DFT results

Crystal	System	Method	Remark	Result
Ir(acac)3* -> Ir(acac)2* + acac* on Ir(111), CH₃ precoverage 3.7 per nm²	1.61 nm² cell, acac: acetylacetonate	harmonic transition-state theory on r2SCAN+rVV10//rev-vdW-DF2	the same calculation in rev-vdW-DF2 missed its lab check on clean surfaces' barriers; any barrier to entering the layer is left out; DFT didn't follow the whole path; may be too fast, as any rise to the separated fragments isn't counted	log10 of the reactive sticking probability at 300 °C, assuming no blocking by the layer -1.9
MoBr₄* dissociation to MoBr₃* + Br* on Al/Mo(110) with 14.3 Al atoms/nm²	A = 1.12 nm²	harmonic transition-state theory on optB88-vdW//rev-vdW-DF2	the same calculation in rev-vdW-DF2 missed its lab check on clean surfaces' barriers; may be too fast, as any rise to the separated fragments isn't counted	log10 of the reactive sticking coefficient at 300 °C 0.0
N₂H₄* → NH₂NH* + H* on Ru(101̄5) already carrying 5.9 × 10¹⁴ C₂H₅/cm²	A = 1.35 nm²	harmonic transition-state theory on optB88-vdW//rev-vdW-DF2	the same calculation in rev-vdW-DF2 missed its lab check on clean surfaces' barriers; the layer has a lower arrangement that the search missed; the barrier may be too high, as the path starts above the reactants' lowest state; the search may have missed a lower arrangement of the layer; any barrier to entering the layer is left out	log10 of the reactive sticking probability at 300 °C, assuming no blocking by the layer -2.9
the reaction Si2H6* → 2 SiH3* on Ni/Si-terminated NiSi(111) precovered with 1.9 (EtCp) per nm²	1.54 nm² cell	harmonic transition-state theory on optB88-vdW//rev-vdW-DF2	the same calculation in rev-vdW-DF2 missed its lab check on clean surfaces' barriers; the barrier may be far too high, as the top wasn't joined to the reactant; any barrier to entering the layer is left out; no saddle, as the path falls straight to the products	log10 of the reactive sticking probability at 300 °C, assuming no blocking by the layer -6.5
elementary step Rh(acac)3* → Rh(CH₃C(O)CHC(CH₂)O)(acac)2* + H* on Rh(211) with 5.6 CO nm⁻² preadsorbed	1.78 nm² cell, acac: acetylacetonate	harmonic transition-state theory on optB88-vdW//rev-vdW-DF2	the same calculation in rev-vdW-DF2 missed its lab check on clean surfaces' barriers; any barrier to entering the layer is left out; may be too fast, as any rise to the separated fragments isn't counted	log10 of the reactive sticking probability at 300 °C, assuming no blocking by the layer 0.0
reaction Ni(iPr-dad)2* → Ni(CH3CH(CH3)NCHCHNC(CH3)CH3)(iPr-dad)* + H* on Al/Ni-terminated NiAl(110) precovered with 0.6 iPr-dad per nm²	1.64 nm² cell, iPr-dad: 1,4-diisopropyl-1,4-diazabutadiene	harmonic transition-state theory on RPBE//rev-vdW-DF2	any barrier to entering the layer is left out; may be too fast, as any rise to the separated fragments isn't counted	log10 of the reactive sticking probability at 300 °C, assuming no blocking by the layer -24.3
splitting of surface-bound HCl into surface-bound Cl and H on (112)-oriented, Si-terminated tetragonal WSi₂ predosed with nitrogen to a surface density of 7.2 atoms/nm²	A = 1.24 nm²	harmonic transition-state theory on optB88-vdW//rev-vdW-DF2	the same calculation in rev-vdW-DF2 missed its lab check on clean surfaces' barriers; the saddle has no imaginary mode on a rigid slab; the surface itself rearranges; any barrier to entering the layer is left out	log10 of the reactive sticking probability at 300 °C, assuming no blocking by the layer -0.5